{"compound": "Y2NbS5", "space_group": "#15", "method": "r2SCAN+rVV10", "theoretical smallest direct gap [eV]": 0.35}
{"compound": "AuO", "space_group": "#10", "method": "the learned potential PET-MAD, at its own relaxed structure and not DFT's", "volume after relaxation with a machine learning potential [Å³ per atom]": 15.72, "MLFF-predicted E_form after MLFF relaxation [eV per atom]": -0.077, "ML-potential decomposition energy (negative if stable, all structures relaxed with the same potential) [meV/atom]": 46}
{"compound": "Ca2Ru3O8", "space_group": "#12", "method": "r2SCAN", "enthalpy of formation [eV per atom]": -1.84}
{"compound": "PbF2", "space_group": "I4/mmm", "method": "r2SCAN", "enthalpy of formation [eV per atom]": -2.35, "measured": "PbF2 (phase not stated): formation enthalpy = -666.51 kJ/mol (298 K)"}
{"compound": "PdSi3", "space_group": "#11", "method": "r2SCAN", "enthalpy of formation [eV per atom]": -0.20}
{"compound": "Pd2CdPb", "space_group": "#225", "method": "r2SCAN+rVV10", "enthalpy of formation [eV per atom]": -0.33}
{"compound": "CaPd4Si2", "space_group": "#136", "method": "r2SCAN", "logarithmic average phonon frequency ω_log in r2SCAN [meV]": 16.9, "λ_L (clean limit, r2SCAN) [nm]": 51, "ξ_clean (r²SCAN) [nm]": 2002, "electron–phonon coupling constant times mean square phonon energy in r2SCAN [meV²]": 201}
{"compound": "Ca3LaCo4N4", "space_group": "P-42m", "method": "r2SCAN", "maximum local magnetic moment [Bohr magnetons]": 1.35, "saturation magnetic polarisation J_s [T]": 0.00, "magnitude of the spin polarisation P at the Fermi energy [%]": 0.00, "E(lowest non-FM order) − E(FM) [meV per magnetic atom]": -125}
{"compound": "Ga2MoO6", "space_group": "#193", "method": "r2SCAN", "enthalpy of formation [eV per atom]": -1.85}
{"compound": "CaGeTe2", "space_group": "#6", "method": "r2SCAN+rVV10", "magnetic moment [μ_B/atom]": 0.00}
{"compound": "NiSi2Se5F", "space_group": "#1", "method": "r2SCAN+rVV10", "enthalpy of formation [eV per atom]": -0.82}
{"compound": "InNb2O6", "space_group": "#12", "method": "r2SCAN", "average volume per atom [Å³ per atom]": 13.5}
{"compound": "Y8Si", "space_group": "#12", "method": "r2SCAN", "enthalpy of formation [eV per atom]": -0.19}
{"compound": "ZnGa2SiS6", "space_group": "P2", "method": "r2SCAN+rVV10", "density [g/cm³]": 3.40, "formation energy with respect to competing phases [meV/atom]": 12, "atomization energy per atom [eV per atom]": 3.94}
{"compound": "AgCu2PO4", "space_group": "#85", "method": "r2SCAN+rVV10", "enthalpy of formation [eV per atom]": -1.29}
{"compound": "CaCr2O4", "space_group": "#51", "method": "r2SCAN+U", "enthalpy of formation [eV per atom]": -2.69, "measured": "CaCr2O4 (phase not stated): formation enthalpy = -1830 kJ/mol (298 K)"}